formula & symmetry & system & theory & remark & result \\
\hline
FeBi2 & I4/mcm & - & DFT (r2SCAN) & - & DOS within ~0.4 eV of E_F 0.676 states/eV per atom; electron spin polarization in an energy window around E_F -48.35 %; maximum site-projected spin moment 2.835 Bohr magnetons \\
TiVC & I41md & (110) surface, 4.3 Å film & vdW-DF-cx & - & calculated energy gap 0.00 eV \\
AuBa2O2I & R-3m, No. 166 & (11-20) face, slab thickness = 10.8 Å & revTPSS & - & CBM depth below vacuum 1.73 eV \\
InBaLiCl6 & P312, No. 149 & - & hybrid DFT (HSE06) & - & volume 28.4 Å3/atom \\
C15 Co2Nb & - & point defect Cd_Nb, 1/8 substitution & PBEsol+DMFT & - & highest long-lived on-site d-electron moment in the paramagnetic (PM) phase 0.379 Bohr magnetons; largest instantaneous d-shell magnetic moment 1.768 Bohr magnetons \\
Ga2Au2Ba & I4/mmm, No. 139 & point defect Ag_Au, 1/10 substitution & DFT (LDA) & doubtful: it includes the strain energy of another functional's geometry & energy of substitution 0.74 eV \\
Bi3ScS6 & P21/m, No. 11 & neutral point defect Bi_Sc, 40-atom host supercell, chemical potentials taken from the elemental phases & DFT (LDA) & doubtful: it includes the strain energy of another functional's geometry & formation energy E_f 3.48 eV \\
AgPt9Mg2 & P4/mmm, No. 123 & point defect Li_Mg, 1/4 substitution & SOGGA11 & - & DOS within ~0.4 eV of E_F 0.764 states/eV per atom \\